When Ga3Al3As4P2 [P1] is calculated with DFT-PBEsol, the Vickers hardness (empirical estimate) is 6.594 GPa, the longitudinal speed of sound in a polycrystal is 5.705 km/s, the transverse speed of sound in a polycrystal is 3.256 km/s and the elastic Debye temperature is 385.1 K. When GeCSi₄ [P1̄] is calculated with PET-OMAD-S (machine-learned potential), the bulk modulus is 109 GPa. When an isolated sheet of TiSSe [P6₃mc] (3 layers) is calculated with PBE+D3(BJ), the cleavage energy is 0.5 J/m2. We ran DFT-PBE on a sheet of In2TeS (remark: doubtful: the cell and its end members may not have kept one structure) and found that its energy of mixing from InTe and InS as such sheets is 11.22 meV/atom. When NaAuSe [P6₃/mmc] is calculated with DFT-PBEsol, the lattice constant a is 4.387 Å, the lattice constant c is 8.137 Å, the density is 7.319 g/cm³, the mean distance to the nearest neighbour is 2.772 Å and the shortest distance between two atoms is 2.533 Å. We ran DFT-r2SCAN on neutral hydrogen at an interstitial site in tetragonal γ-LiAlO₂ (32-atom cell) and found that its calculated widest gap near the Fermi level is 5.138 eV and its calculated gap between filled and empty levels is 0.000 eV. When a carbon substitutional on nitrogen (site 2 of 6) in Sc₂YInAl₂N₆ [P1] (8.33% C) is calculated with HSE03, the calculated widest gap near the Fermi level is 1.715 eV, the calculated gap between filled and empty levels is 1.259 eV, the net spin moment of the cell is 1 μB and the largest spin moment on one atom is 0.408 μB. We ran HSE06@PBE on a nitrogen substitutional on oxygen (site 3 of 3) in SiO₂ [Ima2] (4.17% N) and found that its calculated widest gap near the Fermi level is 3.549 eV, its calculated gap between filled and empty levels is 2.807 eV, its net spin moment of the cell is 1 μB and its largest spin moment on one atom is 0.279 μB. Experimentally, undoped SiO2 (amorphous, fused silica) has a band gap of 9.0 eV (298 K). We ran DFT-PBEsol on Ni₂InSb [Pmn2₁] and found that its density of states within about 0.2 eV of the Fermi level is 0.388 states/eV per atom. When the (112̄0) surface of Mg₂Sn₂As₃ [R3m] (8.1 Å film) is calculated with DFT-PBE, the mean distance to the nearest neighbour is 2.667 Å, the distance between the film's outermost nuclei is 7.004 Å and the shortest distance between two atoms is 2.534 Å. We ran DFT-PBE on the (10-11) surface of Pt3Pd2 [R-3m] (4.8 Å film) (remark: doubtful: it includes the strain energy of another functional's geometry) and found that its surface energy is 1.7 J/m2. When the (100) surface of Cu₃Si [I4/mmm] (7.2 Å film) is calculated with DFT-PBEsol, the mean distance to the nearest neighbour is 2.422 Å, the distance between the film's outermost nuclei is 5.294 Å and the shortest distance between two atoms is 2.382 Å.